Relaxed structures from a DFT study of Ga on Zr's site next to Ti on Zr's site in ZrO2 (P21/c)

They can include metastable forms, forms that only their symmetry keeps from distorting, and reference structures, such as a clean host or a free molecule. Many lattices were held, and may come from another functional. Learned potentials proposed many of the starting structures, and made any amorphous part.

A supercell with the defect (1 Ga, 96 O, 1 Ti and 46 Zr atoms, net moment 1 μB), relaxed in HSE06:
144
Lattice="-4.2917 -10.4497 -5.2508 4.2917 -10.4497 5.2508 -11.1685 5.2249 5.2802" pbc="T T T"
Zr -3.376 -10.264 -3.729
O -4.938 -9.11 -2.761
O -4.488 -6.566 -2.491
O -4.502 -11.786 -2.441
O -7.752 -9.515 -1.85
O -2.592 -4.299 -1.855
O -2.603 -14.769 -1.834
O -2.607 -9.55 -1.829
Zr -6.064 -10.673 -1.499
Zr -6.044 -5.437 -1.512
Zr -3.791 -13.282 -1.072
Zr -8.96 -8.055 -1.09
Zr -3.81 -8.065 -1.103
O -2.093 -17.421 -0.809
O -2.059 -12.163 -0.763
O -12.454 -6.919 -0.757
O -7.261 -6.919 -0.768
O -2.105 -6.925 -0.783
O -7.276 -12.143 -0.748
O -0.246 -19.758 -0.187
O -5.364 -14.405 -0.11
O -0.203 -14.389 -0.123
O -10.524 -9.177 -0.114
O -5.373 -9.171 -0.116
O -0.226 -9.149 -0.122
O -10.539 -3.956 -0.108
O -0.233 -3.973 -0.123
O -5.358 -3.939 -0.124
O -10.098 -6.497 0.145
O -4.924 -6.487 0.14
O -4.932 -11.72 0.159
O -3.023 -13.964 0.807
O -8.189 -8.739 0.795
O -3.035 -8.74 0.789
O -13.392 -3.513 0.804
O -8.198 -3.521 0.797
O -3.022 -3.508 0.779
Zr -1.343 -18.086 1.1
Zr -6.498 -12.84 1.126
Zr -1.307 -12.808 1.143
Zr -11.656 -7.615 1.123
Zr -6.491 -7.605 1.117
Zr -1.333 -7.614 1.098
Zr -11.669 -2.391 1.109
Zr -6.488 -2.394 1.118
Zr -1.323 -2.374 1.127
Zr -4.232 -15.453 1.53
Zr 0.903 -15.456 1.526
Zr -9.401 -10.219 1.545
Zr -4.246 -10.218 1.541
Ti 0.895 -10.078 1.468
Zr -9.404 -5.001 1.542
Zr -4.226 -4.986 1.526
Zr 0.909 -5.002 1.522
Zr -4.243 0.214 1.533
O -2.537 -16.611 1.842
O -2.528 -6.123 1.848
O -7.699 -11.353 1.867
O -2.558 -11.356 1.854
O -12.823 -6.129 1.888
O -7.696 -6.124 1.855
O -7.702 -0.912 1.87
O -2.548 -0.917 1.885
O -0.555 -9.15 2.441
O -5.81 -14.34 2.513
O -0.643 -14.347 2.499
O -10.967 -9.092 2.521
O -5.81 -9.105 2.525
O -10.968 -3.873 2.521
O -5.8 -3.884 2.506
O -0.635 -3.888 2.517
O -5.804 1.341 2.495
O -5.368 -17.015 2.758
O -5.367 -11.792 2.778
O -0.257 -11.823 2.795
O -10.511 -11.735 2.786
O -10.5 -6.557 2.799
O -5.36 -6.561 2.779
O -0.206 -6.601 2.756
O -10.522 -1.332 2.773
O -5.367 -1.34 2.778
O 1.75 -9.648 3.241
O -8.631 -14.777 3.433
O -3.467 -14.771 3.417
O -8.629 -9.529 3.43
O -3.453 -9.516 3.406
O -8.63 -4.313 3.426
O -3.457 -4.304 3.413
O -8.638 0.921 3.438
Zr -6.936 -15.907 3.74
Zr -1.764 -10.695 3.735
Zr -1.752 -5.453 3.736
Zr -6.926 -5.443 3.742
Zr -6.948 -0.214 3.748
Zr -12.072 -10.665 3.761
Zr -6.933 -10.678 3.752
Zr -12.064 -5.433 3.777
Zr -12.08 -0.222 3.758
Zr 0.535 -8.121 4.104
Zr -9.86 -13.311 4.15
Zr -4.678 -13.291 4.166
Zr 0.528 -13.242 4.153
Zr -9.817 -8.051 4.172
Zr -4.67 -8.06 4.168
Zr -9.844 -2.829 4.154
Zr -4.673 -2.84 4.163
Zr -9.893 2.439 4.207
O -8.141 -12.167 4.477
O -2.981 -12.148 4.491
O 2.23 -12.093 4.493
O -8.1 -6.948 4.476
O -2.979 -6.911 4.488
O -8.144 -1.718 4.497
O -1.061 -9.178 5.089
O -6.25 -3.957 5.124
O -6.25 -9.167 5.164
O -10.963 -11.746 5.41
O -5.805 -11.715 5.399
O -0.639 -11.719 5.409
O -5.794 -6.503 5.448
O -0.619 -6.506 5.377
O -10.937 -1.272 5.405
O -5.806 -1.27 5.408
O -10.905 -6.385 5.482
O -10.85 3.842 5.538
O -3.887 -8.763 6.033
O 1.286 -8.808 5.968
O -3.909 -3.53 6.048
O -9.049 1.681 6.045
O -9.046 -8.747 6.056
O -9.113 -3.58 6.07
Zr -7.345 -7.64 6.374
Zr -2.198 -7.604 6.356
Zr -7.348 -2.37 6.386
Zr -5.095 -10.221 6.809
Zr -5.147 -4.972 6.812
O -8.875 -6.219 6.879
O -8.555 -11.347 7.113
O -3.455 -6.171 7.136
O -8.57 -0.922 7.131
O -6.606 -3.761 7.719
O -6.643 -9.059 7.783
O -6.585 -6.424 8.069
Ga -7.894 -5.401 9.157
